Simulation summary

beta-K2SO4-type Cs$_2$ZnCl$_4$ was studied in r²SCAN+rVV10, where its bulk over shear modulus equals 2.07, its longitudinal sound speed equals 2.78 km/s, its transverse sound speed equals 1.51 km/s, its mean sound speed equals 1.68 km/s, its Debye temperature equals 158 K and its minimum lattice thermal conductivity equals 0.32 W/(m K). Within r2SCAN, YAuIn in P-62m (remark: metallic, and in good metals electrons carry most of the heat) is found to have a bulk over shear modulus of 2.07, a longitudinal sound speed of 3.97 km/s, a transverse sound speed of 2.15 km/s, a mean sound speed of 2.40 km/s, a Debye temperature of 252 K and a minimum lattice thermal conductivity of 0.57 W/(m K). SrBiF7 in P21/m was studied in r2SCAN, where its bulk over shear modulus equals 1.95, its longitudinal sound speed equals 3.90 km/s, its transverse sound speed equals 2.15 km/s, its mean sound speed equals 2.40 km/s, its Debye temperature equals 298 K and its minimum lattice thermal conductivity equals 0.80 W/(m K). NbCoB$_2$ in Pnma was studied in r2SCAN (remark: metallic, and in good metals electrons carry most of the heat), where its bulk over shear modulus equals 1.50, its longitudinal sound speed equals 8.34 km/s, its transverse sound speed equals 4.95 km/s, its mean sound speed equals 5.49 km/s, its Debye temperature equals 769 K and its minimum lattice thermal conductivity equals 2.2 W/(m K). Na3CuSnSe4 in P21/c was studied in r²SCAN+rVV10, where its bulk over shear modulus equals 2.28, its longitudinal sound speed equals 3.28 km/s, its transverse sound speed equals 1.73 km/s, its mean sound speed equals 1.93 km/s, its Debye temperature equals 197 K and its minimum lattice thermal conductivity equals 0.44 W/(m K). Within r2SCAN, LaY$_2$Sn$_7$ in Cmmm (remark: metallic, and in good metals electrons carry most of the heat) is found to have a bulk over shear modulus of 1.75, a longitudinal sound speed of 3.90 km/s, a transverse sound speed of 2.22 km/s, a mean sound speed of 2.47 km/s, a Debye temperature of 245 K and a minimum lattice thermal conductivity of 0.52 W/(m K). ZrCrAl$_6$ in P4/mmm was studied in r2SCAN (remark: metallic, and in good metals electrons carry most of the heat), where its bulk over shear modulus equals 1.17, its longitudinal sound speed equals 7.55 km/s, its transverse sound speed equals 4.77 km/s, its mean sound speed equals 5.25 km/s, its Debye temperature equals 619 K and its minimum lattice thermal conductivity equals 1.5 W/(m K). Within r²SCAN+rVV10, Ba$_2$Ca$_2$SbAsO in I4mm is found to have a bulk over shear modulus of 1.52, a longitudinal sound speed of 4.34 km/s, a transverse sound speed of 2.57 km/s, a mean sound speed of 2.84 km/s, a Debye temperature of 278 K and a minimum lattice thermal conductivity of 0.57 W/(m K). Within r2SCAN, VFe$_2$Al$_5$ in I4/mmm (remark: metallic, and in good metals electrons carry most of the heat) is found to have a bulk over shear modulus of 1.57, a longitudinal sound speed of 7.37 km/s, a transverse sound speed of 4.32 km/s, a mean sound speed of 4.79 km/s, a Debye temperature of 598 K and a minimum lattice thermal conductivity of 1.6 W/(m K). Within r2SCAN, CaY$_2$Si$_2$S$_8$ in Cc is found to have a bulk over shear modulus of 2.67, a longitudinal sound speed of 4.76 km/s, a transverse sound speed of 2.38 km/s, a mean sound speed of 2.67 km/s, a Debye temperature of 282 K and a minimum lattice thermal conductivity of 0.67 W/(m K). Within r2SCAN, CaZr5N6 in C2/m (remark: metallic, and in good metals electrons carry most of the heat) is found to have a bulk over shear modulus of 1.44, a longitudinal sound speed of 8.36 km/s, a transverse sound speed of 5.02 km/s, a mean sound speed of 5.55 km/s, a Debye temperature of 716 K and a minimum lattice thermal conductivity of 1.9 W/(m K). Within r2SCAN, La2FeGe4 in Amm2 (remark: metallic, and in good metals electrons carry most of the heat) is found to have a bulk over shear modulus of 1.70, a longitudinal sound speed of 4.49 km/s, a transverse sound speed of 2.58 km/s, a mean sound speed of 2.86 km/s, a Debye temperature of 303 K and a minimum lattice thermal conductivity of 0.68 W/(m K). W$_2$Rh$_3$B$_5$ in Imm2 was studied in r2SCAN (remark: metallic, and in good metals electrons carry most of the heat), where its bulk over shear modulus equals 1.71, its longitudinal sound speed equals 6.63 km/s, its transverse sound speed equals 3.80 km/s, its mean sound speed equals 4.22 km/s, its Debye temperature equals 574 K and its minimum lattice thermal conductivity equals 1.6 W/(m K). Within r2SCAN, Pb$_2$(BO$_3$)F in P6$_3$/m is found to have a bulk over shear modulus of 1.74, a longitudinal sound speed of 2.84 km/s, a transverse sound speed of 1.62 km/s, a mean sound speed of 1.80 km/s, a Debye temperature of 213 K and a minimum lattice thermal conductivity of 0.53 W/(m K). Within r2SCAN, BiAuO$_2$ in C2/m is found to have a bulk over shear modulus of 3.40, a longitudinal sound speed of 2.86 km/s, a transverse sound speed of 1.31 km/s, a mean sound speed of 1.48 km/s, a Debye temperature of 168 K and a minimum lattice thermal conductivity of 0.44 W/(m K). When ZnO (P63mc) is measured, the transverse speed of sound is 3 km/s. When ZnO (wurtzite, P63mc) is measured, the Debye temperature is 400 K (300 K). When ZnO (zincite, P63mc) is measured, the longitudinal speed of sound is 6.4 km/s. Within r2SCAN, ZnO in R3m is found to have a bulk over shear modulus of 3.61, a longitudinal sound speed of 5.99 km/s, a transverse sound speed of 2.70 km/s, a mean sound speed of 3.04 km/s, a Debye temperature of 397 K and a minimum lattice thermal conductivity of 1.2 W/(m K). Y$_4$IrSn$_3$ in Pmm2 was studied in r2SCAN (remark: metallic, and in good metals electrons carry most of the heat), where its bulk over shear modulus equals 2.20, its longitudinal sound speed equals 4.11 km/s, its transverse sound speed equals 2.19 km/s, its mean sound speed equals 2.44 km/s, its Debye temperature equals 245 K and its minimum lattice thermal conductivity equals 0.54 W/(m K). Hf$_4$ZrZn in P4/mmm was studied in r2SCAN (remark: metallic, and in good metals electrons carry most of the heat), where its bulk over shear modulus equals 2.16, its longitudinal sound speed equals 3.84 km/s, its transverse sound speed equals 2.05 km/s, its mean sound speed equals 2.29 km/s, its Debye temperature equals 247 K and its minimum lattice thermal conductivity equals 0.58 W/(m K). Within r2SCAN, CaSe$_2$ in I4/mcm is found to have a bulk over shear modulus of 1.65, a longitudinal sound speed of 4.53 km/s, a transverse sound speed of 2.62 km/s, a mean sound speed of 2.91 km/s, a Debye temperature of 298 K and a minimum lattice thermal conductivity of 0.64 W/(m K). Within r2SCAN, ZnWN$_2$ in P6$_3$/mmc is found to have a bulk over shear modulus of 2.30, a longitudinal sound speed of 6.25 km/s, a transverse sound speed of 3.28 km/s, a mean sound speed of 3.67 km/s, a Debye temperature of 510 K and a minimum lattice thermal conductivity of 1.6 W/(m K). Zr6IrAs2 in P-62m was studied in r2SCAN (remark: metallic, and in good metals electrons carry most of the heat), where its bulk over shear modulus equals 1.96, its longitudinal sound speed equals 5.26 km/s, its transverse sound speed equals 2.90 km/s, its mean sound speed equals 3.23 km/s, its Debye temperature equals 354 K and its minimum lattice thermal conductivity equals 0.83 W/(m K). Within r²SCAN+U, Zr$_2$MoO$_6$ in P$\bar{1}$ is found to have a bulk over shear modulus of 2.14, a longitudinal sound speed of 7.83 km/s, a transverse sound speed of 4.20 km/s, a mean sound speed of 4.69 km/s, a Debye temperature of 622 K and a minimum lattice thermal conductivity of 1.8 W/(m K). TiV2W2 in P21/m was studied in r2SCAN (remark: metallic, and in good metals electrons carry most of the heat), where its bulk over shear modulus equals 2.88, its longitudinal sound speed equals 4.94 km/s, its transverse sound speed equals 2.40 km/s, its mean sound speed equals 2.70 km/s, its Debye temperature equals 326 K and its minimum lattice thermal conductivity equals 0.89 W/(m K). Within r2SCAN, ordered Sr$_{0.75}$Ca$_{0.25}$SnO$_3$ in Pm is found to have a bulk over shear modulus of 1.89, a longitudinal sound speed of 6.70 km/s, a transverse sound speed of 3.73 km/s, a mean sound speed of 4.16 km/s, a Debye temperature of 526 K and a minimum lattice thermal conductivity of 1.4 W/(m K).